* Er4CdS7 (space group Cm): r2SCAN+rVV10 shear modulus μ 40 GPa, elastic modulus (E) 103 GPa
* NaLa4S5 (space group I4/m): Boltzmann equation in r2SCAN+U (remark: without scattering by electrons; metallic, and in good metals electrons carry most of the heat; the lattice part leaves out scattering by electrons, so may be too high) r2SCAN+U Boltzmann-transport phonon thermal conductivity anisotropy factor (highest/lowest direction) at T = 300 K 1.55, minimum over directions of the lattice thermal conductivity κl at 300 K from Boltzmann transport using r2SCAN with a Hubbard U correction 12.14 W/m-K, r2SCAN+U direction-averaged lattice thermal conductivity κL at 300 K 14.4 W/m-K
* BeB2C2 (space group Pmmn): Boltzmann equation in r2SCAN off-diagonal share of the lattice thermal conductivity at 300 K from r2SCAN Boltzmann transport 0.49 %, max-to-min anisotropy ratio of the phonon thermal conductivity at 300 K from r²SCAN BTE calculations 3.84, lattice contribution to the thermal conductivity along the least conducting axis at 300 K, calculated by solving the BTE with the r²SCAN functional 42.71 W/m-K, mean phonon Γ/ω at 300 K (r2SCAN BTE) 0.43 %, average lattice thermal conductivity at 300 K (r2SCAN) 122.17 W/m-K
* Mg2ZnSe2S (space group Cmc2_1): DFT-r2SCAN ρ_calc 3.53 g/cm³, E_compound − E_competing phases 30 meV atom⁻¹, cohesive energy 3.45 eV per atom